Computed values

formula  symmetry  functional  remark  enthalpy of formation [eV atom⁻¹]
TaZrCN  R3m  hybrid DFT (HSE06)  -  -1.22
Ag2CdGeS2Te2  Fmm2  MS0  doubtful: it includes the strain energy of another functional's geometry  -0.22
ZnAsInS4  Imma  DFT (r2SCAN)  -  -0.55
YScAuAg intermetallic  F-43m  RPA@r2SCAN  -  -0.54
CuAlSiSe4  I-4  DFT (r2SCAN)  -  -0.64
ScAuIn5 intermetallic  P4/mmm  BEEF-vdW  -  -0.15
K2CaTiS4  P2/m  DFT (PBEsol)  -  -1.53
strontium copper sulfide SrCu3S4  Cmmm  TM  doubtful: it includes the strain energy of another functional's geometry  -0.51